Simulation summary

According to SCAN+rVV10, orthorhombic Pt₂YCa (Amm2) (remark: doubtful: it includes the strain energy of another functional's geometry) has a formation energy from the elements of -1.23 eV per atom.
At the PBEsol level, trigonal AlGaIn₄As₆ (P3m1) shows a formation energy from the elements of -0.22 eV per atom.
According to LDA, monoclinic Zn₄SSeTe₂ (Cm) has a formation energy from the elements of -0.56 eV per atom.
According to r2SCAN, trigonal Mo₄HfTa (P-3m1) has a formation energy from the elements of -0.04 eV per atom.
According to HSE06, monoclinic AlInAg₂S₂Se₂ (C2) has a formation energy from the elements of -0.69 eV per atom.
At the HSE06 level, trigonal In₂AuNi (P-3m1) shows a formation energy from the elements of -0.20 eV per atom.
At the r2SCAN+rVV10 level, trigonal Bi₄SnSe₇ (P-3m1) shows a formation energy from the elements of -0.44 eV per atom.
According to LDA, trigonal Ti₂CN₄ (P-3m1) has a formation energy from the elements of -1.12 eV per atom.
According to r2SCAN, monoclinic In₂GaSbTe₆ (Pm) (remark: doubtful: it includes the strain energy of another functional's geometry) has a formation energy from the elements of -0.27 eV per atom.
According to LDA, rhombohedral Pb₃Ge₄ (R-3m) (remark: doubtful: it includes the strain energy of another functional's geometry) has a formation energy from the elements of 0.22 eV per atom.
According to mBEEF, cubic Al₂La₆CO (Fm-3m) has a formation energy from the elements of -0.92 eV per atom.
According to PET-OMAD-S (machine-learned potential), orthorhombic ordered Hf₀.₇₅Ti₀.₂₅N (Pmm2) has a formation energy from the elements of -1.88 eV per atom.